At the HSE06 level, BaHfAs2O8 (space group C2/m) (remark: doubtful: two programs disagree under PBEsol) shows a conduction-band effective mass of 0.48 m_0. According to rMGGAC, 1T-VSe2 (space group P-3m1) has a magnetic moment per atom of 0.4 μB/atom. At the BEEF-vdW level, Co4Ag3 (space group R-3m) (+1.5% uniaxial strain along [11-20]) shows a magnetic moment per atom of 1.0 μB/atom. At the HSE06 level, Ba2In6Cd (space group P-3m1) shows a ΔE_f of -0.4 eV/atom. According to r2SCAN+D3(BJ), ordered Sc2Se1.5Te1.5 (space group R-3m) has a conduction-band effective mass of 0.59 m_0. At the PBEsol+DMFT level, MgLaNi2As2 (space group P-3m1) shows a largest long-lived d-shell local moment in the paramagnetic state of 0.073 μB, a largest instantaneous d-shell moment m_inst of 0.940 μB and a ratio of the quasiparticle effective mass to the band mass of 1.255. At the HSEsol level, NbCoCu4 (space group F-43m) shows a calculated VBM–CBM gap of 0.0 eV. According to SevenNet-l3i5 (machine-learned potential), YCuSn2S4 (space group P2/m) has a cell volume per atom of 23 Å³/atom. According to LDA, CBrN (space group Imm2) has a ΔE_f of 0.4 eV/atom. Measurements on CBrN (Pmmn) find a formation enthalpy of 33.58 kcal/mol (298 K). According to PBEsol, NbMoSiC3 (space group P3m1) (14% unlike-species pairs, P3m1 ordering) has a cell volume per atom of 12 Å³/atom. At the PBEsol level, BaMoCl6 (space group R-3) shows a magnetic moment per atom of 0.2 μB/atom. At the HSE06 level, La6GdSe8 (space group Fm-3m) ((001) biaxial strain, ε = -1.2%) shows a cell volume per atom of 29 Å³/atom.